Task: estimate the r²SCAN+rVV10 result for SnAg₂Se₂ (C2/c, #15).
Answer: DOS at EF 0.022 per eV per atom

Task: estimate the r²SCAN result for Ru₂La (P6₃/mmc, #194).
Answer: DOS at EF 0.90 per eV per atom

Q: What does r²SCAN give for Sn₂Ga₃IrSc₃ (P6̄2m, #189)?
A: The DOS at EF is 0.26 per eV per atom.

Task: estimate the r²SCAN+rVV10 result for Bi₈AuIr₃ (R3̄, #148).
Answer: DOS at EF 0.62 per eV per atom